{"compound": "Ir4Rh5", "space_group": "I4/mmm", "method": "DFT (PBEsol)", "DOS near EF (about ±0.2 eV) [states/eV per atom]": 1.020}